r²SCAN+rVV10 gives Ru₃Pt in Imm2 (fixed Ru₃Ni cell) an average DOS within approximately ±0.2 eV of the Fermi level of 0.912 states/eV per atom and a ⟨vF⟩ of 4.491 10⁵ m/s.

LDA predicts that PtNi2Ga in I-4m2 has an average DOS within approximately ±0.2 eV of the Fermi level of 1.260 states/eV per atom and a ⟨vF⟩ of 2.129 10⁵ m/s.

PBEsol gives Mn₇Ge in Fm3̄m (remark: doubtful) an average DOS within approximately ±0.2 eV of the Fermi level of 1.229 states/eV per atom, an electron spin polarization in an energy window around EF of 14.98 % and a largest on-site spin moment of 1.665 μB.

PBEsol predicts that Mg₂TaO₃ in P3̄m1 has an average DOS within approximately ±0.2 eV of the Fermi level of 0.147 states/eV per atom, an isotropic shear modulus μ (Hill approximation) of 120.6 GPa, an isotropic Young's modulus in the Voigt–Reuss–Hill (VRH) scheme of 303.0 GPa, an elastic stiffness constant C11 of 369.2 GPa, an elastic stiffness constant C12 of 175.3 GPa and an elastic stiffness constant C13 of 90.75 GPa.

PBEsol predicts that CuCrTe₂ in R3̄m has an average DOS within approximately ±0.2 eV of the Fermi level of 0.171 states/eV per atom, a ⟨vF⟩ of 3.031 10⁵ m/s, an electron spin polarization in an energy window around EF of 68.78 % and a largest on-site spin moment of 3.031 μB.

TM gives Mo₂Rh₃ in I4/mmm (fixed Hf₂Rh₃ cell) an average DOS within approximately ±0.2 eV of the Fermi level of 1.534 states/eV per atom.

HSE06 predicts that Mg₂PdAl in P4/mmm has an average DOS within approximately ±0.2 eV of the Fermi level of 0.285 states/eV per atom and a ⟨vF⟩ of 11.14 10⁵ m/s.

HSEsol+SOC gives Zr2TaVGe2 in Immm an average DOS within approximately ±0.2 eV of the Fermi level of 0.339 states/eV per atom.

PBEsol+D3(BJ) predicts that Sr₄GaSi₃ in Pmm2 ([001] axis strained uniaxially by +1%) has an average DOS within approximately ±0.2 eV of the Fermi level of 0.382 states/eV per atom.

PBEsol gives NaHf2Cl6 in P-31m an average DOS within approximately ±0.2 eV of the Fermi level of 0.802 states/eV per atom.

HSE12s gives Nb₃Ru₄In in R3̄m (ε_biax = +1.5% in the (0001) plane) an average DOS within approximately ±0.2 eV of the Fermi level of 0.688 states/eV per atom, a strain energy Es of 9.381 meV atom⁻¹ and a mean in-plane stress σ∥ (positive = tensile) of 6.236 GPa.

r²SCAN predicts that YAu₂InAl in P4/nmm (remark: doubtful) has an average DOS within approximately ±0.2 eV of the Fermi level of 0.424 states/eV per atom.